LaRu2Ge2 (space group I4/mmm, No. 139) | PBEsol | rigidity modulus: 64 GPa | tensile modulus: 166 GPa
CuMg2InSe4 (space group Cm, No. 8) | r2SCAN+rVV10 | rigidity modulus: 18 GPa | tensile modulus: 49 GPa
BaCuGa (space group C2/m, No. 12) | r²SCAN | rigidity modulus: 15 GPa | tensile modulus: 40 GPa
Bi2ZnS4 (space group Fd-3m, No. 227) | r²SCAN | rigidity modulus: 25 GPa | tensile modulus: 66 GPa
SiO2 (space group I-42d) | r²SCAN | rigidity modulus: 32 GPa | tensile modulus: 68 GPa [experiment: SiO2 (amorphous, fused quartz): Young's modulus 73 GPa; SiO2 (amorphous, fused silica): shear modulus 32 GPa]
SrAg2GeSe4 (space group I222, No. 23) | r2SCAN+rVV10 | rigidity modulus: 16 GPa | tensile modulus: 43 GPa
ThSiS4 (space group I-42d, No. 122) | r²SCAN | rigidity modulus: 27 GPa | tensile modulus: 70 GPa
PdGa2Ir3O12 (space group Cmmm, No. 65) | r²SCAN | rigidity modulus: 104 GPa | tensile modulus: 273 GPa
CaIrO3 (space group R-3, No. 148) | r²SCAN | rigidity modulus: 46 GPa | tensile modulus: 125 GPa
Mg2PtCu3 (space group R-3m) | r²SCAN | rigidity modulus: 57 GPa | tensile modulus: 148 GPa
Sc2RuGa (space group Fm-3m, No. 225) | r²SCAN | rigidity modulus: 48 GPa | tensile modulus: 126 GPa
RbNi12Be8CdAs4 (space group Pmmm, No. 47) | r²SCAN | rigidity modulus: 42 GPa | tensile modulus: 109 GPa
ThAl3 (space group P63/mmc) | r²SCAN | rigidity modulus: 46 GPa | tensile modulus: 117 GPa
Cu2CdO4 (space group I41/a, No. 88) | r²SCAN | rigidity modulus: 56 GPa | tensile modulus: 150 GPa
KSi18As6 (space group P-31m, No. 162) | r²SCAN | rigidity modulus: 16 GPa | tensile modulus: 42 GPa
Ir8Ge7B (space group Pm, No. 6) | r²SCAN | rigidity modulus: 75 GPa | tensile modulus: 198 GPa
KPt2In2 (space group I4/mmm, No. 139) | r2SCAN+rVV10 | rigidity modulus: 19 GPa | tensile modulus: 53 GPa
Sc3TiC2 (space group R-3m, No. 166) | r²SCAN | rigidity modulus: 64 GPa | tensile modulus: 157 GPa
CaFe2As2 (space group I4/mmm, No. 139) | r²SCAN | rigidity modulus: 24 GPa | tensile modulus: 63 GPa
Hf2Ni3Pd3 (space group P3m1, No. 156) | r²SCAN | rigidity modulus: 91 GPa | tensile modulus: 237 GPa
Cs2AgVTeS3 (space group Cc, No. 9) | r²SCAN | rigidity modulus: 4 GPa | tensile modulus: 12 GPa
Cs5La6CuSe12 (space group P321) | r2SCAN+rVV10 | rigidity modulus: 15 GPa | tensile modulus: 38 GPa
ordered In0.5Ga0.5Te (space group Pbca, No. 61) | r²SCAN | rigidity modulus: 11 GPa | tensile modulus: 27 GPa
Na4Ca2GeSe2 (space group P-3m1, No. 164) | r²SCAN | rigidity modulus: 19 GPa | tensile modulus: 48 GPa